We ran r²SCAN+rVV10 on TaB2(10-12) on TaC(100) and found that its work of interfacial separation is 3.34 J m⁻², its shortest distance across the interface is 1.76 Å and its work function difference (film minus the substrate) is 0.420 eV.
We ran r²SCAN+rVV10 on rock salt-type TaC(001) covered by CuZn(110) and found that its work of separation (WoS) is 1.94 J m⁻², its adhesion energy W_ad (capped at twice the metal's surface energy) is 1.94 J m⁻², its contact angle θ is 78.3 degrees and its interfacial distance is 2.30 Å.
When P42/mnm SnO2(100) on Pbam Ca2SnO4(101), fit 2 is calculated with r²SCAN+rVV10 with HSE06 band edges, the valence band offset of the film with respect to the substrate is -0.734 eV and the conduction band offset of the film with respect to the substrate is -2.36 eV.
When Ag(001) on C-ended WC(0001) (tungsten carbide structure) is calculated with r²SCAN+rVV10, the work of separation (WoS) is 2.80 J m⁻², the adhesion energy W_ad (capped at twice the metal's surface energy) is 2.59 J m⁻², the contact angle θ is 0 degrees and the interfacial distance is 1.69 Å.
When NdMg2(100) on GdInO3(10-10) is calculated with r²SCAN+rVV10, the shortest distance across the interface is 1.93 Å and the interface dipole is 0.401 eV.
We ran r²SCAN+rVV10 with HSE06 band edges on monolayer ZrSe3 on Pt(111) (remark: the sheet didn't stay whole; this method failed a lab check: a barrier's change between two contacts, against spectra) and found that its Φ_Bn is 0.337 eV and its Φ_Bp is 0.887 eV.
We ran r²SCAN+rVV10 on Ru(0001) on Al2O3(01−12) (corundum structure) (remark: this method failed a lab check: a work of adhesion's change between two substrates) and found that its work of separation (WoS) is 1.61 J m⁻², its adhesion energy W_ad (capped at twice the metal's surface energy) is 1.61 J m⁻² and its contact angle θ is 120 degrees.
We ran r²SCAN+rVV10 with HSE06 band edges on the Sr2Ta2O7(010)/AlInAs2(001) [zincblende (100)] heterojunction, lattice match 2 and found that its valence band offset of the film with respect to the substrate is -3.16 eV and its conduction band offset of the film with respect to the substrate is -0.197 eV.